* zinc-blende GaAs (space group F-43m), Sn on Ga's site next to a vacancy of Ga, charge -1, spin 1/2, about C1 symmetry, nucleus: As with 4 Ga at 2.45 to 2.48 Å, 4.07 Å from the atom with the most spin, the lower in isotropic coupling's size of 2 such: r²SCAN on HSE06 geometries (remark: probably depends on the cell's size; sensitive to the k-mesh; rough, as it's sensitive to the k-mesh) arsenic-75 quadrupolar coupling constant C$_{Q}$ 8.25 MHz